{"compound": "amorphous Al2O3–Pt3Bi interface", "method": "DFT (r2SCAN)", "remark": "a learned potential made the glass", "work function of the parted electrode [eV]": 4.097, "unrelaxed work of separation [J/m²]": 0.374}
{"compound": "Ca2ZnN2(001) [I4/mmm]/InGaAs2(100) [P-4m2] [zincblende (110)]", "method": "r²SCAN+rVV10", "work of separation [J/m²]": 0.73, "shortest distance across [Å]": 2.26, "interface dipole [eV]": -2.34}
{"compound": "BiOBr on In2Se3-tet", "method": "r²SCAN+rVV10 with HSE06 band edges", "electron barrier from the lower sheet into the upper [eV]": -0.888}
{"compound": "junction between Ge and Al0.5Ga0.5As on a (110) Ge substrate", "method": "HSE06+SOC", "remark": "this method failed a lab check: barrier for electrons", "electron barrier from the first layer into the second [eV]": 0.311}
{"compound": "LaSn3(110) [Pm-3m] deposited on ZnSnP2(110) [I-42d]", "method": "r²SCAN+rVV10 with HSE06 band edges", "remark": "this method failed a lab check: a barrier's change between two metals on one substrate", "electron barrier [eV]": 0.85, "hole barrier [eV]": 0.87}
{"compound": "zirconium replacing titanium at the interface of C54 TiSi2(311) on Si(111)", "system": "1.3×10¹⁴ cm⁻²", "method": "hybrid DFT (HSE06)", "remark": "an idealized interface; the same calculation in r2SCAN failed its lab check", "electron barrier [eV]": 0.42, "hole barrier [eV]": 0.73}
{"compound": "Li3PO4(110) covered by In(101)", "method": "r²SCAN+rVV10 with HSE06 band edges", "electron barrier [eV]": 4.18}
{"compound": "P-4m2 CdZnTe2(112) [zincblende (110)] on F-43m CdSe(110), fit 2", "method": "r²SCAN+rVV10", "remark": "not checked against measurements", "valence offset (film less substrate) [eV]": 0.85, "conduction offset (film less substrate) [eV]": 1.05}
{"compound": "GeO2(10-10) [P3_121]/Ir(111) [Fm-3m]", "method": "r²SCAN+rVV10", "remark": "an idealized interface; this method failed its lab check", "inverse interface capacitance with frozen ions [m²/F]": -2.4, "added equivalent oxide thickness with frozen ions [Å]": -0.8}
{"compound": "B in place of Si at the interface of Er3Si5(0001) on Si(111)", "system": "1.3×10¹⁴ per cm²", "method": "hybrid DFT (HSE06)", "remark": "another sort of site lies lower; an idealized interface; the same calculation in r2SCAN failed its lab check", "electron barrier [eV]": 0.77, "hole barrier [eV]": 0.38}
{"compound": "rutile-type SiO2(100) covered by Mo(110)", "method": "r²SCAN+rVV10", "remark": "this method failed a lab check: a work of adhesion's change between two substrates", "work of separation [J/m²]": 0.94, "work of adhesion (at most twice the metal's surface energy) [J/m²]": 0.94, "contact angle [degrees]": 136}
{"compound": "Ta2O5(110) covered by V(110)", "method": "r²SCAN+rVV10 with HSE06 band edges", "electron barrier [eV]": 0.71}
{"compound": "CsBr(100) [Pm-3m]/Cu2ZnGeTe4(001) [I-4]", "method": "r²SCAN+rVV10 with HSE06 band edges", "valence offset (film less substrate) [eV]": -0.31, "conduction offset (film less substrate) [eV]": 4.87}
{"compound": "Au5Sn/AlGaN2(10-10)", "method": "DFT (r2SCAN)", "interface energy [J/m²]": 1.21}
{"compound": "Gd2Sn2O7(110) [Fd-3m]/CaF2(110) [Fm-3m]", "method": "r²SCAN+rVV10 with HSE06 band edges", "remark": "4f levels left out", "valence offset (film less substrate) [eV]": 2.32, "conduction offset (film less substrate) [eV]": -2.61}
{"compound": "CrB4(100) [Pnnm]/VH2(110) [Fm-3m]", "method": "r²SCAN+rVV10", "work of separation [J/m²]": 3.80, "shortest distance across [Å]": 1.53, "contact potential [eV]": 1.59}
{"compound": "GaSb(100) [F-43m]/InP(100) [F-43m], lattice match 2", "method": "r²SCAN+rVV10", "valence offset (film less substrate) [eV]": 0.99}
{"compound": "RhSi/Si(111), with Pt segregated at the interface", "method": "r²SCAN with HSE06 band edges", "remark": "this method failed its lab check", "electron barrier [eV]": 0.71, "hole barrier [eV]": 0.41}
{"compound": "Fm-3m TaN(100) on P63/mmc LaSeF(0001)", "method": "r²SCAN+rVV10", "remark": "this method failed a lab check: work of separation", "work of separation [J/m²]": 0.93}
{"compound": "CoSi(110) [P2_13] deposited on Cu2ZnGeS4(110) [I-42m]", "method": "r²SCAN+rVV10 with HSE06 band edges", "remark": "this method failed a lab check: a barrier's change between two metals on one substrate", "electron barrier [eV]": 0.65, "hole barrier [eV]": 1.01}
{"compound": "Si0.3125Ge0.6875/Si0.9375Sn0.0625 on Si0.25Ge0.75(001)", "method": "HSE06+SOC", "electron barrier from the first layer into the second [eV]": -0.488, "hole barrier from the first layer into the second [eV]": 0.290, "computed first layer's gap [eV]": 0.902, "computed second layer's gap [eV]": 0.704}
{"compound": "P-4m2 AlInP2(112) [zincblende (110)] on I-42d CdSnP2(110), fit 3", "method": "r²SCAN+rVV10", "work of separation [J/m²]": 1.76, "shortest distance across [Å]": 2.36, "interface dipole [eV]": 0.00}
{"compound": "CuGaS2(110) [I-42d]/ZnS(110) [F-43m]", "method": "r²SCAN+rVV10 with dielectric-dependent hybrid r²SCAN band edges", "valence offset (film less substrate) [eV]": 1.25}
{"compound": "SiH on WSTe", "method": "HSE06 with r²SCAN's spin-orbit shift", "computed lower sheet's gap [eV]": 1.649, "computed upper sheet's gap [eV]": 2.907}